Task: estimate the HSE06 result for Cu2O (I4/mmm).
Answer: total magnetic moment per atom 0.00 μB/atom

Task: estimate the HSEsol result for BaAu2SnS4 (C2221, No. 20).
Answer: total magnetic moment per atom 0.00 μB/atom

Q: What does r²SCAN give for GaAlS3 (Cc, No. 9)?
A: The total magnetic moment per atom is 0.00 μB/atom.

Task: estimate the r²SCAN result for Na2Co3S6 (P-31m, No. 162).
Answer: total magnetic moment per atom 0.00 μB/atom

Q: What does r2SCAN+rVV10 give for KHgBi (Pnma, No. 62)?
A: The total magnetic moment per atom is 0.00 μB/atom.

Task: estimate the r²SCAN result for Ra3BiMn3N3 (Fmmm, No. 69).
Answer: total magnetic moment per atom 0.00 μB/atom

Task: estimate the r²SCAN result for YMn4Sn2 (P42/mnm).
Answer: total magnetic moment per atom 0.00 μB/atom

Q: What does HSE06+D3 give for SrCaAg2Bi2 (P3m1, No. 156)?
A: The total magnetic moment per atom is 0.00 μB/atom.

Q: What does r²SCAN give for K2LiLaP2 (P-4m2, No. 115)?
A: The total magnetic moment per atom is 0.00 μB/atom.

Task: estimate the PBE result for Y3BeB5 (P-62m).
Answer: total magnetic moment per atom 0.00 μB/atom

Q: What does r2SCAN+rVV10 give for TcO2 (P21/c)?
A: The total magnetic moment per atom is 0.00 μB/atom.

Q: What does r²SCAN give for LiSc2MoC2 (P-6m2, No. 187)?
A: The total magnetic moment per atom is 0.00 μB/atom.

Q: What does r²SCAN give for Li2Ca5B2N6 (C2, No. 5)?
A: The total magnetic moment per atom is 0.00 μB/atom.

Q: What does r²SCAN give for Ni4Be4P (P63/mmc, No. 194)?
A: The total magnetic moment per atom is 0.00 μB/atom.

Q: What does r²SCAN give for SrTm4C2O3 (R-3m, No. 166) (remark: 4f moments left out)?
A: The total magnetic moment per atom is 0.00 μB/atom.

Q: What does r2SCAN+rVV10 give for Li2Hg3S4 (P-1, No. 2)?
A: The total magnetic moment per atom is 0.00 μB/atom.

Q: What does r²SCAN give for TiNbN3 (R-3, No. 148)?
A: The total magnetic moment per atom is 0.00 μB/atom.

Task: estimate the r²SCAN result for La4C (P3m1).
Answer: total magnetic moment per atom 0.00 μB/atom

Q: What does r²SCAN give for La2RhSiP (P4/nmm, No. 129)?
A: The total magnetic moment per atom is 0.00 μB/atom.

Task: estimate the r²SCAN result for Ti2CoH6 (Fm-3m, No. 225).
Answer: total magnetic moment per atom 0.22 μB/atom

Q: What does r2SCAN+rVV10 give for Ge4AsTe5 (C2/m, No. 12)?
A: The total magnetic moment per atom is 0.00 μB/atom.

Task: estimate the r2SCAN+D4 result for Bi3SeS2I3 (P31m, No. 157).
Answer: total magnetic moment per atom 0.00 μB/atom

Q: What does r²SCAN give for half-Heusler TiNiGe (F-43m)?
A: The total magnetic moment per atom is 0.00 μB/atom.

Task: estimate the r²SCAN result for τ-Ti3Ni20B6.
Answer: total magnetic moment per atom 0.00 μB/atom